compound & system & method & remark & result \\
\hline
Mo on Si's site near the interface of amorphous SiO2 on monolayer MoS2 & 6.9 Å into the amorphous SiO2 from interface 2, at a site bonded to 4 O & HSE06+D3(BJ) & one site in one model; includes a wider rearrangement of the stack; this method missed its lab check & effective electron correlation energy, U_eff, of the defect in charge state 0 2.98 eV \\
interstitial O near the a-Al2O3/a-InGa3Zn2O8 interface & 0.8 Å into the amorphous InGa3Zn2O8 from interface 1, bonded to 1 O + 1 Zn at charge +1, bonded to 1 Al + 1 Ga + 1 Zn at charge -2 & r2SCAN meta-GGA & one site in one model; includes a wider rearrangement of the stack; the defect moves or rebonds away from this site; its depth differs with its charge; the same calculation in HSE06 missed its lab check & effective electron correlation energy, U_eff, of the defect in charge state 0 0.90 eV \\
vacant N site near the boundary between non-crystalline Al2O3 and non-crystalline Si3N4 & 3.1 Å into the amorphous Si3N4 from interface 2, at a site bonded to 3 Si & HISS & one site in one model; the carrier is trapped on other atoms nearby; not converged with the cell's size; the same calculation in HSE06 missed its lab check & effective electron correlation energy, U_eff, of the defect in charge state +2 -0.69 eV; effective electron correlation energy, U_eff, of the defect in charge state +1 3.40 eV \\
H interstitial near the o-HfO2(100)/a-SiO2 interface & 4.0 Å into the orthorhombic HfO2 from interface 2, bonded to 1 O at charge +1, bonded to 3 Hf at charge -1 & r2SCAN meta-GGA & one site in one model; the H stays a proton, with its electrons on the stack's own atoms; the same calculation in HSE06 missed its lab check & effective electron correlation energy, U_eff, of the defect in charge state 0 -2.44 eV \\
V_O near the amorphous-Al2O3/ZnO(11-20) interface & 3.5 Å into the amorphous Al2O3 from interface 2, at a site bonded to 3 Al & r2SCAN meta-GGA & one site in one model; a nearby site is lower; a lower state of another sort isn't counted; not converged with the cell's size; a lower structure may be missing; the same calculation in HSE06 missed its lab check & effective electron correlation energy, U_eff, of the defect in charge state +1 0.16 eV \\
interstitial O near the interface of HfO2 on GaN(0001) & 0.3 Å into the GaN from interface 1, the Ga face, (0001), of GaN against HfO2, bonded to 1 Ga + 1 N at charge 0, bonded to 1 Ga + 2 Hf at charge -2 & HISS & one site in one model; the defect moves or rebonds away from this site; its depth differs with its charge; the same calculation in HSE06 missed its lab check & effective electron correlation energy, U_eff, of the defect in charge state -1 -1.67 eV \\
substitutional Ga on an Hf site near the amorphous HfO2/amorphous InGaZn4O7 interface & 1.2 Å into the amorphous HfO2 from interface 2, at a site bonded to 6 O & HSE06 hybrid DFT & one site in one model; involves a charge at which the stack's own anions bond to each other; not converged with the cell's size; this method missed its lab check & effective electron correlation energy, U_eff, of the defect in charge state 0 -0.53 eV \\
substitutional N on an O site near the amorphous Al2O3/amorphous InGaZn4O7 interface & 1.0 Å into the amorphous InGaZn4O7 from interface 1, at a site bonded to 1 Al + 2 Ga + 1 Zn & r2SCAN meta-GGA & one site in one model; a nearby site is lower; a lower state of another sort isn't counted; includes a wider rearrangement of the stack; not converged with the cell's size; an unsure charge correction; the same calculation in HSE06 missed its lab check & effective electron correlation energy, U_eff, of the defect in charge state +4 -0.91 eV \\
interstitial O near the interface of amorphous ZrO2 on amorphous Al2O3 & 5.3 Å into the amorphous ZrO2 from interface 1, bonded to 1 O + 2 Zr at charge +2, bonded to 3 Zr at charge -2 & HSE06 hybrid DFT & one site in one model; not converged with the cell's size; its depth differs with its charge; this method missed its lab check & effective electron correlation energy, U_eff, of the defect in charge state 0 0.95 eV; effective electron correlation energy, U_eff, of the defect in charge state -1 -1.60 eV \\
V_N near the Si3N4/Si(111) interface & 0.8 Å into the amorphous Si3N4 from interface 1, at a site bonded to 3 Si & TASK & one site in one model; the same calculation in HSE06 missed its lab check & effective electron correlation energy, U_eff, of the defect in charge state 0 -0.23 eV \\
interstitial H near the interface of amorphous La2O3 on amorphous HfO2 & 0.7 Å into the amorphous La2O3 from interface 1, bonded to 1 O at charge +1, bonded to 1 Hf + 2 La at charge -1 & TASK & one site in one model; not converged with the cell's size; its depth differs with its charge; the same calculation in HSE06 missed its lab check & effective electron correlation energy, U_eff, of the defect in charge state 0 -3.63 eV \\
W_Hf near the a-HfO2/monolayer WSe2 interface & 2.7 Å into the amorphous HfO2 from interface 1, at a site bonded to 7 O & HSE06+D3(BJ) & one site in one model; includes a wider rearrangement of the stack; not converged with the cell's size; this method missed its lab check & effective electron correlation energy, U_eff, of the defect in charge state 0 0.71 eV; effective electron correlation energy, U_eff, of the defect in charge state -1 0.06 eV \\
As_Al near the Al2O3/cation-terminated In0.5Ga0.5As(001) interface & 2.1 Å into the amorphous Al2O3 from interface 1, the upper cation-terminated (001) face of In0.5Ga0.5As against Al2O3, at a site bonded to 6 O & TASK & one site in one model; includes a wider rearrangement of the stack; not converged with the cell's size; the same calculation in HSE06 missed its lab check & effective electron correlation energy, U_eff, of the defect in charge state +1 -2.04 eV \\
substitutional N on an O site near the amorphous Al2O3/amorphous InGaZnO4 interface & 0.6 Å into the amorphous InGaZnO4 from interface 2, at a site bonded to 1 Al + 1 Ga + 1 In & HSE06 hybrid DFT & one site in one model; includes a wider rearrangement of the stack; not converged with the cell's size; an unsure charge correction; its depth differs with its charge; this method missed its lab check & effective electron correlation energy, U_eff, of the defect in charge state +4 0.60 eV; effective electron correlation energy, U_eff, of the defect in charge state +3 -0.93 eV \\
O vacancy near the interface of SiO2 with the polar basal-plane faces of 4H-SiC, model 3 & 5.2 Å into the amorphous SiO2 from interface 2, the C face, (000-1), of 4H-SiC against SiO2, at a site bonded to 2 Si & r2SCAN meta-GGA & one site in one model; not converged with the cell's size; the same calculation in HSE06 missed its lab check & effective electron correlation energy, U_eff, of the defect in charge state +1 -0.90 eV \\
O interstitial in an amorphous Ga-Zn mixed oxide (Ga:Zn = 1:2 by moles of metal) & at a site where it rests at charge 0 as a peroxide ion, with O bonded to Zn at 1.96 Å, Ga at 1.98 Å, and O bonded to Ga at 1.89 Å, Zn at 2.08 Å & HSE06 (relaxed in HSE06) & a learned potential made the glass; not checked against measurements, and a related check on crystals missed; one site in one model & effective two-electron correlation energy (U_eff) 0.07 eV \\
near-interfacial oxygen vacancy in the Al2SiO5/GaN(0001) system & 3.3 Å into the amorphous Al2SiO5 from interface 1, the Ga face, (0001), of GaN against Al2SiO5, at a site bonded to 2 Al + 1 Si & TASK & one site in one model; includes a wider rearrangement of the stack; not converged with the cell's size; a lower structure may be missing; the same calculation in HSE06 missed its lab check & effective electron correlation energy, U_eff, of the defect in charge state +1 -2.96 eV \\
near-interface V_Al, SiO2 on the polar faces of Al0.25Ga0.75N & 3.9 Å into the Al0.25Ga0.75N from interface 2, the N face, (000-1), of Al0.25Ga0.75N against SiO2, at a site bonded to 4 N & HSE06 hybrid DFT & one site in one model; the defect moves or rebonds away from this site; not converged with the cell's size; a broken-symmetry spin state; this method missed its lab check & effective electron correlation energy, U_eff, of the defect in charge state +2 -0.06 eV; effective electron correlation energy, U_eff, of the defect in charge state +1 -0.41 eV \\
Ge vacancy near the HfO2/Ge(001) interface & 4.7 Å into the Ge from interface 1, the upper (001) face of Ge against HfO2, at a site bonded to 4 Ge & TASK & one site in one model; the same calculation in HSE06 missed its lab check & effective electron correlation energy, U_eff, of the defect in charge state +1 -0.26 eV \\
substitutional N on the O site near the interface of SiO2 on the polar faces of GaN & 1.3 Å into the amorphous SiO2 from interface 1, the Ga face, (0001), of GaN against SiO2, at a site bonded to 1 Ga + 1 Si & HSE06 hybrid DFT & one site in one model; includes a wider rearrangement of the stack; not converged with the cell's size; this method missed its lab check & effective electron correlation energy, U_eff, of the defect in charge state +2 -0.73 eV \\
interstitial hydrogen near the interfaces of a HfO2/SiO2 bilayer dielectric on Si(001) & 4.8 Å into the amorphous HfO2 from interface 2, the first interface of SiO2 with HfO2, bonded to 1 O at charge +1, bonded to 3 Hf at charge -1 & HSE06 hybrid DFT & one site in one model; the H stays a proton, with its electrons on the stack's own atoms; this method missed its lab check & effective electron correlation energy, U_eff, of the defect in charge state 0 -2.59 eV \\
substitutional Ga on an Hf site near the amorphous HfO2/amorphous In3GaZn2O8 interface & 5.8 Å into the amorphous HfO2 from interface 2, at a site bonded to 6 O & r2SCAN meta-GGA & one site in one model; involves a charge at which the stack's own anions bond to each other; the same calculation in HSE06 missed its lab check & effective electron correlation energy, U_eff, of the defect in charge state 0 -0.36 eV \\
silicon vacancy near the interface of SiO2 with the (001) surface of relaxed Si0.5Ge0.5 & 0.8 Å into the Si0.5Ge0.5 from interface 2, at a site bonded to 1 Ge + 2 O + 1 Si & TASK & one site in one model; the defect moves or rebonds away from this site; the same calculation in HSE06 missed its lab check & effective electron correlation energy, U_eff, of the defect in charge state -1 0.52 eV \\
interstitial H atom near the interface of a GeO2 layer on Ge(110) & 1.3 Å into the amorphous GeO2 from interface 2, bonded to 1 O at charge +1, bonded to 1 O at charge -1 & r2SCAN meta-GGA & one site in one model; its rebonding leaves an atom further out short of a bond; the H stays a proton, with its electrons on the stack's own atoms; its depth differs with its charge; the same calculation in HSE06 missed its lab check & effective electron correlation energy, U_eff, of the defect in charge state 0 -0.34 eV \\